Formula & Symmetry & Case & Theory & Remark & Result & experimental value \\
\hline
GeSb₂S₂Te₂ & R3m & ultrathin sheet, 1 layer & HSE06 & - & calculated smallest direct gap 0.938 eV & - \\
LiO₄I & I4₁/a & ultrathin sheet, 2 layers & PBE+D3(BJ) & - & electron effective mass 0.84 m_e & - \\
zinc germanium dinitride(112̄0) surface & P3m1 & 8.0 Å film & PBE & - & ionization potential 5.2 eV & - \\
Hf4TiN5 & I4/mmm & Nb substituting for Hf (site 2 of 2), 1 in 20 & LDA & - & density of states within about 0.4 eV of the Fermi level 0.339 states/eV per atom & - \\
Ru₂Ir & Immm & - & MACE-MPA-0 (machine-learned potential) & - & formation energy 0.0 eV/atom & - \\
LaY₂ScO₆ & R3 & - & PBEsol & - & hole mass (harmonic mean over directions) 1.999 m_e & - \\
Co₂Al₅(100) surface & C2/m & 4.2 Å film & PBE & - & density of states within about 0.2 eV of the Fermi level 0.705 states/eV per atom & - \\
ordered W₀.₅Mo₀.₅O₃ & Pm & ultrathin sheet, 2 layers & rev-vdW-DF2 & doubtful & ionization potential 7.9 eV & - \\
Hf₄ZrNbC₂N₄ & Amm2 & - & PBEsol & - & volume 12 Å³/atom & - \\
ordered Sr₀.₅Ca₀.₅F₂ & P4/mmm & - & PET-MAD-S 1.6+D3(BJ) (machine-learned potential) & - & volume 15 Å³/atom & - \\
GeSSe & P2/m & ultrathin sheet, 4 layers & r2SCAN & - & ionization potential 5.9 eV & - \\
V₂NbTa₂C₅ & Immm & - & SevenNet-l3i5 (machine-learned potential) & - & volume 11 Å³/atom & - \\
indium(III) phosphide(110) surface & - & 12.6 Å film & PBE & - & electron affinity 4.2 eV & electron affinity = 4.38 eV (single crystal, (110) face, photoelectric threshold minus gap) \\
Mo2ZrTi2N5 & C2/m & - & r2SCAN+SOC & - & calculated band gap 0.0 eV & - \\
K2PdCl4 & P4/mmm & neutral Cl vacancy, 28-atom cell & HSE06@PBE & - & calculated gap between filled and empty levels 1.845 eV; net spin moment of the cell 1 μB; largest spin moment on one atom 0.589 μB & - \\
NiZnSe2 & R-3m & - & MACE-MPA-0 (machine-learned potential) & - & shear modulus (Hill average) 31.99 GPa; Young's modulus (Hill average) 85.21 GPa; elastic constant C11 130.6 GPa; elastic constant C12 59.48 GPa; elastic constant C13 64.74 GPa; elastic constant C33 121.5 GPa & - \\
muriate of potash & - & (001) slab, about 12 Å thick & HSE06 & - & electron affinity 1.0 eV & - \\
Ga5BP6 & P3m1 & neutral Ga-on-P antisite (site 3 of 6), 36-atom cell, from the pure elements & MACE-MPA-0 (machine-learned potential) & - & formation energy 1.7 eV & - \\
SnSi5 & Imm2 & (010) surface, 17.8 Å film, hydrogen-capped & LAK & - & ionization potential 4.5 eV & - \\
indium(II) telluride & - & (001) slab, about 9 Å thick, with Cd for the outermost In & r2SCAN & - & density of states within about 0.2 eV of the Fermi level 0.366 states/eV per atom & - \\
ruthenium metal(101̄0) surface & - & 9.4 Å film & RPBE & - & work function 4.3 eV & work function = 4.6 eV (single crystal, (10-10) face, recommended from several methods) \\
InTaS₂Se₂ & P2₁/c & - & PBEsol & - & volume 21 Å³/atom & - \\
zinc(II) sulfide & - & (101̄0) slab, about 10 Å thick & PBEsol & - & calculated band gap 2.3 eV & - \\
ordered InTe₀.₂₅Se₀.₂₅S₀.₅ & Pm & - & rev-vdW-DF2 & - & volume 30 Å³/atom & - \\
zinc-blende GaAs & F-43m & (110) surface, 12.1 Å film & vdW-DF-C09 & - & surface energy 0.8 J/m2 & surface energy = 0.87 J/m² ((110) face, fracture energy, fracture experiments) \\
ordered Hf₀.₅Ti₀.₅NbC₂ & C2/m & - & SevenNet-l3i5 (machine-learned potential) & - & volume 11 Å³/atom & - \\
WTiO₄(100) surface & Pmma & 3.9 Å film & LDA & - & density of states within about 0.2 eV of the Fermi level 0.209 states/eV per atom & - \\
Sn2Ge3Si7 & P3m1 & Ga substituting for Si (site 5 of 7), 1 in 21 & PBE & - & density of states within about 0.4 eV of the Fermi level 0.083 states/eV per atom & - \\
ordered Hf₀.₅Zr₀.₅MoW & Imm2 & - & SevenNet-0 (machine-learned potential) & - & shear modulus (Hill average) 41.78 GPa; Young's modulus (Hill average) 117.4 GPa; highest zone-centre vibration of the computed cell 206.7 cm⁻¹; energy of mixing from HfZrW4 and HfZrMo4 in the F-43m structure -3.227 meV/atom; Poisson's ratio (Hill average) 0.405; longitudinal speed of sound in a polycrystal 4.585 km/s & - \\
SrCu₂O₃(100) surface & Cmmm & 9.8 Å film & MACE-MPA-0 (machine-learned potential) & - & surface energy 0.7 J/m2 & - \\
In₅NP₃As(010) surface & Imm2 & 4.1 Å film & HSE06 & - & electron affinity 4.1 eV & - \\
Ti₂Ta₃Nb₂C₇ & R3m & boron-on-carbon substitution (site 3 of 7), 4.76% B & PBE & - & density of states within about 0.4 eV of the Fermi level 0.303 states/eV per atom & - \\